LiCuHfBr6 (R3) | GGA-PBEsol | mean electronic relative permittivity 4.280 | long-wavelength refractive index (mean over directions) 2.069 | birefringence (extraordinary less ordinary index) -0.269
trigonal GaBiSO6 (P312, #149) | r2SCAN meta-GGA (remark: without LO-TO splitting) | highest zone-center phonon frequency 755 cm-1
trigonal Cd6Te5Se (P31m, #157) | Stillinger-Weber (force field) | bulk modulus 44 GPa
tetragonal Ag3LiI4 (I-42m, #121) | r2SCAN meta-GGA | mean electronic relative permittivity 4.141 | long-wavelength refractive index (mean over directions) 2.035 | birefringence (extraordinary less ordinary index) -0.002
tetragonal PtTa7 (I4/mmm, #139) | HSE06 hybrid DFT (remark: without LO-TO splitting) | highest zone-center phonon frequency 194 cm-1
orthorhombic SnTi (Pnma, #62) | GGA-PBEsol | volume 20 Å³/atom
rhombohedral Al2In3NAs4 (R3m, #160) | GGA-PBEsol (remark: without LO-TO splitting) | highest zone-center phonon frequency 487 cm-1
VPt2Se4Te2 (C2/m) | HSE06 hybrid DFT | calculated band gap 0.0 eV
trigonal Lu3As2S (P-3m1, #164), same cell size and shape as Sc3As2S | GGA-PBEsol | phonon-limited resistivity at 300 K 15 μΩ cm
trigonal Zr2SSeTe2 (P3m1, #156), at p = 1 GPa | HSE06+D3(BJ) | lowest optical phonon at the zone centre (negative if imaginary) 36.40 cm⁻¹
rhombohedral IrAuS2 (R-3m, #166) | PET-OMat-S (machine-learned potential) (remark: without LO-TO splitting) | highest zone-center phonon frequency 434 cm-1
BaSc2Zn2 (Cmmm) | HSE06 hybrid DFT | lowest optical phonon at the zone centre (negative if imaginary) -46.17 cm⁻¹